DFT results

Ir$_{2}$Ti$_{2}$Lu in Fmmm
functional: SevenNet-0 (machine-learned potential)
remark: doubtful: it relaxed to a cell whose proportions differ from the given one's by over 8%
VRH shear modulus G: 31.37 GPa
isotropic Young's modulus in the Voigt–Reuss–Hill (VRH) scheme: 87.49 GPa
elastic tensor component C$_{11}$: 163.3 GPa
elastic tensor component C$_{12}$: 127.6 GPa
elastic tensor component C$_{13}$: 113.6 GPa
elastic tensor component C$_{33}$: 214.9 GPa

Au$_{4}$Ag$_{4}$Li$_{3}$ in Cm
functional: PET-OMAD-S (machine-learned potential)
VRH shear modulus G: 33.77 GPa
isotropic Young's modulus in the Voigt–Reuss–Hill (VRH) scheme: 90.51 GPa
largest normal-mode wavenumber at the simulation cell's Brillouin-zone center: 341.2 1/cm
mixing energy relative to Li$_{3}$Au$_{8}$ and Li$_{3}$Ag$_{8}$ in the C2/m structure: -26.68 meV atom⁻¹
Poisson's ratio ν$_{H}$ in the Hill approximation: 0.340
polycrystalline P-wave velocity: 3.442 km s⁻¹

Bi$_{2}$Sb$_{4}$SeTe$_{8}$ in Cm
functional: PET-OMat-S+D3(BJ) (machine-learned potential)
VRH shear modulus G: 17.06 GPa
isotropic Young's modulus in the Voigt–Reuss–Hill (VRH) scheme: 43.60 GPa
Poisson's ratio ν$_{H}$ in the Hill approximation: 0.278

B$_{12}$SbP in R3m
functional: MACE-MPA-0 (machine-learned potential)
VRH shear modulus G: 107.7 GPa
isotropic Young's modulus in the Voigt–Reuss–Hill (VRH) scheme: 270.7 GPa
largest normal-mode wavenumber at the simulation cell's Brillouin-zone center: 854.6 1/cm
mixing energy relative to B$_{6}$Sb and B$_{6}$P in the R-3m structure: 3.837 meV atom⁻¹
Poisson's ratio ν$_{H}$ in the Hill approximation: 0.257
polycrystalline P-wave velocity: 9.813 km s⁻¹

Ni$_{3}$PdCo$_{4}$ in C2/m
functional: EAM (force field)
VRH shear modulus G: 62.09 GPa
isotropic Young's modulus in the Voigt–Reuss–Hill (VRH) scheme: 166.3 GPa
Poisson's ratio ν$_{H}$ in the Hill approximation: 0.339
polycrystalline P-wave velocity: 5.253 km s⁻¹
v$_{t}$ (polycrystal): 2.590 km s⁻¹
Debye temperature from elastic constants: 382.2 K

CoMn$_{4}$Te$_{6}$ in R-3
functional: PET-OMat-S (machine-learned potential)
VRH shear modulus G: 22.71 GPa
isotropic Young's modulus in the Voigt–Reuss–Hill (VRH) scheme: 55.68 GPa
elastic tensor component C$_{11}$: 61.26 GPa
elastic tensor component C$_{12}$: 15.64 GPa
elastic tensor component C$_{13}$: 24.72 GPa
elastic tensor component C$_{33}$: 52.40 GPa

Hg4Zn4SeSTe6 in P1
functional: PET-OMat-S+D3(BJ) (machine-learned potential)
VRH shear modulus G: 15.67 GPa
isotropic Young's modulus in the Voigt–Reuss–Hill (VRH) scheme: 42.16 GPa
largest normal-mode wavenumber at the simulation cell's Brillouin-zone center: 271.5 1/cm
mixing energy relative to Hg$_{2}$Zn$_{2}$STe$_{3}$ and Hg$_{2}$Zn$_{2}$SeTe$_{3}$ in the Cm structure: -0.063 meV atom⁻¹
Poisson's ratio ν$_{H}$ in the Hill approximation: 0.345
polycrystalline P-wave velocity: 3.126 km s⁻¹

Fe2MnGeN in I4/mcm
functional: r2SCAN
remark: not the ground state; doubtful
VRH shear modulus G: 27.07 GPa
isotropic Young's modulus in the Voigt–Reuss–Hill (VRH) scheme: 76.73 GPa
elastic tensor component C$_{11}$: 250.7 GPa
elastic tensor component C$_{12}$: 129.1 GPa
elastic tensor component C$_{13}$: 99.10 GPa
elastic tensor component C$_{33}$: 238.9 GPa

Hf5C4N in C2/m
functional: PET-MAD-S 1.6 (machine-learned potential)
VRH shear modulus G: 173.6 GPa
isotropic Young's modulus in the Voigt–Reuss–Hill (VRH) scheme: 414.2 GPa
Poisson's ratio ν$_{H}$ in the Hill approximation: 0.193
polycrystalline P-wave velocity: 5.957 km s⁻¹
v$_{t}$ (polycrystal): 3.675 km s⁻¹
Debye temperature from elastic constants: 522.5 K

In$_{4}$Ni$_{2}$Mg in R-3m
functional: MACE-MPA-0 (machine-learned potential)
VRH shear modulus G: 25.28 GPa
isotropic Young's modulus in the Voigt–Reuss–Hill (VRH) scheme: 65.57 GPa
elastic tensor component C$_{11}$: 91.43 GPa
elastic tensor component C$_{12}$: 37.16 GPa
elastic tensor component C$_{13}$: 35.18 GPa
elastic tensor component C$_{33}$: 86.80 GPa

Ni$_{4}$S in P-42$_{1}$c
functional: PET-OMat-S (machine-learned potential)
VRH shear modulus G: 50.74 GPa
isotropic Young's modulus in the Voigt–Reuss–Hill (VRH) scheme: 138.4 GPa
elastic tensor component C$_{11}$: 248.1 GPa
elastic tensor component C$_{12}$: 127.3 GPa
elastic tensor component C$_{13}$: 133.6 GPa
elastic tensor component C$_{33}$: 241.5 GPa

Ag$_{5}$Pt$_{2}$Ni in Cmmm
functional: SevenNet-l3i5 (machine-learned potential)
VRH shear modulus G: 30.63 GPa
isotropic Young's modulus in the Voigt–Reuss–Hill (VRH) scheme: 85.13 GPa
largest normal-mode wavenumber at the simulation cell's Brillouin-zone center: 183.4 1/cm
mixing energy relative to Pt$_{3}$Ag$_{5}$ and Ni$_{3}$Ag$_{5}$ in the Cmmm structure: -0.789 meV atom⁻¹
Poisson's ratio ν$_{H}$ in the Hill approximation: 0.390
polycrystalline P-wave velocity: 3.694 km s⁻¹

ZnIrMg in I4mm
functional: PET-OMAD-S (machine-learned potential)
VRH shear modulus G: 57.88 GPa
isotropic Young's modulus in the Voigt–Reuss–Hill (VRH) scheme: 148.4 GPa
elastic tensor component C$_{11}$: 173.9 GPa
elastic tensor component C$_{12}$: 109.0 GPa
elastic tensor component C$_{13}$: 91.13 GPa
elastic tensor component C$_{33}$: 121.5 GPa

CaSb$_{2}$O$_{4}$ in C2/m
functional: SevenNet-l3i5 (machine-learned potential)
remark: doubtful: it relaxed to a cell whose proportions differ from the given one's by over 8%
VRH shear modulus G: 17.29 GPa
isotropic Young's modulus in the Voigt–Reuss–Hill (VRH) scheme: 41.24 GPa
Poisson's ratio ν$_{H}$ in the Hill approximation: 0.193
polycrystalline P-wave velocity: 3.092 km s⁻¹
v$_{t}$ (polycrystal): 1.907 km s⁻¹
Debye temperature from elastic constants: 242.0 K

MoNb$_{2}$Ti in Fm-3m
functional: PET-OMAD-S (machine-learned potential)
VRH shear modulus G: 32.36 GPa
isotropic Young's modulus in the Voigt–Reuss–Hill (VRH) scheme: 90.93 GPa
elastic tensor component C$_{11}$: 214.2 GPa
elastic tensor component C$_{12}$: 131.7 GPa
elastic tensor component C$_{44}$: 27.49 GPa
Poisson's ratio ν$_{H}$ in the Hill approximation: 0.405

Zn$_{2}$CdSSe$_{2}$ in I-4m2
functional: Stillinger-Weber (force field)
VRH shear modulus G: 34.10 GPa
isotropic Young's modulus in the Voigt–Reuss–Hill (VRH) scheme: 88.18 GPa
elastic tensor component C$_{11}$: 114.9 GPa
elastic tensor component C$_{12}$: 41.40 GPa
elastic tensor component C$_{13}$: 54.62 GPa
elastic tensor component C$_{33}$: 107.9 GPa

Sr4Te3 in R-3m
functional: PBEsol
VRH shear modulus G: 14.45 GPa
isotropic Young's modulus in the Voigt–Reuss–Hill (VRH) scheme: 36.86 GPa
elastic tensor component C$_{11}$: 45.49 GPa
elastic tensor component C$_{12}$: 17.83 GPa
elastic tensor component C$_{13}$: 17.69 GPa
elastic tensor component C$_{33}$: 48.49 GPa

Zr$_{3}$HfS$_{6}$Se$_{2}$ in Cm
functional: rVV10
VRH shear modulus G: 23.80 GPa
isotropic Young's modulus in the Voigt–Reuss–Hill (VRH) scheme: 58.99 GPa
Poisson's ratio ν$_{H}$ in the Hill approximation: 0.239

Fe$_{3}$Mn$_{2}$ in C2/m
functional: PET-OMat-S (machine-learned potential)
VRH shear modulus G: 75.12 GPa
isotropic Young's modulus in the Voigt–Reuss–Hill (VRH) scheme: 197.2 GPa
Poisson's ratio ν$_{H}$ in the Hill approximation: 0.313
polycrystalline P-wave velocity: 5.796 km s⁻¹
v$_{t}$ (polycrystal): 3.026 km s⁻¹
Debye temperature from elastic constants: 450.1 K

Ag$_{4}$Pt$_{7}$ in C2/m
functional: EAM (force field)
VRH shear modulus G: 53.98 GPa
isotropic Young's modulus in the Voigt–Reuss–Hill (VRH) scheme: 148.7 GPa
Poisson's ratio ν$_{H}$ in the Hill approximation: 0.377
polycrystalline P-wave velocity: 3.925 km s⁻¹
v$_{t}$ (polycrystal): 1.744 km s⁻¹
Debye temperature from elastic constants: 236.1 K

ZrHfSe$_{4}$I$_{4}$ in P1
functional: PET-OMat-S+D3(BJ) (machine-learned potential)
VRH shear modulus G: 12.56 GPa
isotropic Young's modulus in the Voigt–Reuss–Hill (VRH) scheme: 31.29 GPa
largest normal-mode wavenumber at the simulation cell's Brillouin-zone center: 305.4 1/cm
mixing energy relative to ZrSe$_{2}$I$_{2}$ and HfSe$_{2}$I$_{2}$ in the P-1 structure: 0.278 meV atom⁻¹
Poisson's ratio ν$_{H}$ in the Hill approximation: 0.246

AuPd$_{5}$ in C2/m
functional: PET-OMat-S (machine-learned potential)
VRH shear modulus G: 33.82 GPa
isotropic Young's modulus in the Voigt–Reuss–Hill (VRH) scheme: 94.76 GPa
Poisson's ratio ν$_{H}$ in the Hill approximation: 0.401
polycrystalline P-wave velocity: 3.995 km s⁻¹
v$_{t}$ (polycrystal): 1.624 km s⁻¹
Debye temperature from elastic constants: 218.5 K

InAt$_{3}$ in C2/m
functional: PET-MAD-S 1.6+D3(BJ) (machine-learned potential)
VRH shear modulus G: 8.89 GPa
isotropic Young's modulus in the Voigt–Reuss–Hill (VRH) scheme: 23.37 GPa
Poisson's ratio ν$_{H}$ in the Hill approximation: 0.315

Zn$_{2}$HgMg$_{2}$Se$_{5}$ in I-4m2
functional: PET-MAD-S 1.6 (machine-learned potential)
VRH shear modulus G: 20.54 GPa
isotropic Young's modulus in the Voigt–Reuss–Hill (VRH) scheme: 54.48 GPa
elastic tensor component C$_{11}$: 85.05 GPa
elastic tensor component C$_{12}$: 26.12 GPa
elastic tensor component C$_{13}$: 43.97 GPa
elastic tensor component C$_{33}$: 71.51 GPa

ZnNiY$_{2}$O$_{6}$ in R-3
functional: PBEsol
VRH shear modulus G: 49.96 GPa
isotropic Young's modulus in the Voigt–Reuss–Hill (VRH) scheme: 135.8 GPa
elastic tensor component C$_{11}$: 277.4 GPa
elastic tensor component C$_{12}$: 150.7 GPa
elastic tensor component C$_{13}$: 94.74 GPa

Mo$_{4}$W$_{2}$Ta in I4mm
functional: PET-MAD-S 1.6 (machine-learned potential)
VRH shear modulus G: 97.02 GPa
isotropic Young's modulus in the Voigt–Reuss–Hill (VRH) scheme: 249.4 GPa
elastic tensor component C$_{11}$: 329.7 GPa
elastic tensor component C$_{12}$: 125.1 GPa
elastic tensor component C$_{13}$: 127.2 GPa
elastic tensor component C$_{33}$: 322.2 GPa

Ga$_{2}$Al$_{4}$AsP$_{5}$ in P1
functional: PET-MAD-S 1.6+D3(BJ) (machine-learned potential)
VRH shear modulus G: 47.26 GPa
isotropic Young's modulus in the Voigt–Reuss–Hill (VRH) scheme: 118.7 GPa
largest normal-mode wavenumber at the simulation cell's Brillouin-zone center: 445.0 1/cm
mixing energy relative to Ga$_{6}$AsP$_{5}$ and Al$_{6}$AsP$_{5}$ in the R3 structure: 2.050 meV atom⁻¹
Poisson's ratio ν$_{H}$ in the Hill approximation: 0.256
theoretical Vickers hardness (H$_{v}$, empirical model): 7.136 GPa

Sn$_{6}$Se$_{11}$S in Cm
functional: MACE-MPA-0+D3(BJ) (machine-learned potential)
VRH shear modulus G: 16.38 GPa
isotropic Young's modulus in the Voigt–Reuss–Hill (VRH) scheme: 41.27 GPa
largest normal-mode wavenumber at the simulation cell's Brillouin-zone center: 276.4 1/cm
mixing energy relative to SnS$_{2}$ and SnSe$_{2}$ in the R-3m structure: 2.540 meV atom⁻¹
Poisson's ratio ν$_{H}$ in the Hill approximation: 0.260

K3RbLi4Te4 in I4mm
functional: HSE06
VRH shear modulus G: 12.12 GPa
isotropic Young's modulus in the Voigt–Reuss–Hill (VRH) scheme: 30.27 GPa
mixing energy relative to RbLiTe and KLiTe in the P4/nmm structure: 2.259 meV atom⁻¹
Poisson's ratio ν$_{H}$ in the Hill approximation: 0.248
polycrystalline P-wave velocity: 3.290 km s⁻¹
v$_{t}$ (polycrystal): 1.903 km s⁻¹

Cu$_{4}$W$_{3}$NbTi$_{4}$ in I4mm
functional: PET-OMat-S (machine-learned potential)
VRH shear modulus G: 68.23 GPa
isotropic Young's modulus in the Voigt–Reuss–Hill (VRH) scheme: 179.9 GPa
largest normal-mode wavenumber at the simulation cell's Brillouin-zone center: 273.0 1/cm
mixing energy relative to TiWCu and TiNbCu in the P4/nmm structure: 0.733 meV atom⁻¹
Poisson's ratio ν$_{H}$ in the Hill approximation: 0.319
polycrystalline P-wave velocity: 5.051 km s⁻¹

Zn$_{4}$Pd$_{5}$Pt$_{4}$ in I4/m
functional: PET-OMat-S (machine-learned potential)
VRH shear modulus G: 49.83 GPa
isotropic Young's modulus in the Voigt–Reuss–Hill (VRH) scheme: 135.9 GPa
elastic tensor component C$_{11}$: 207.4 GPa
elastic tensor component C$_{12}$: 139.8 GPa
elastic tensor component C$_{13}$: 145.9 GPa
elastic tensor component C$_{33}$: 219.2 GPa

TlGeSbBr$_{6}$ in P312
functional: PET-OMat-S (machine-learned potential)
VRH shear modulus G: 4.82 GPa
isotropic Young's modulus in the Voigt–Reuss–Hill (VRH) scheme: 12.85 GPa
elastic tensor component C$_{11}$: 23.68 GPa
elastic tensor component C$_{12}$: 13.33 GPa
elastic tensor component C$_{13}$: 8.90 GPa
elastic tensor component C$_{33}$: 13.15 GPa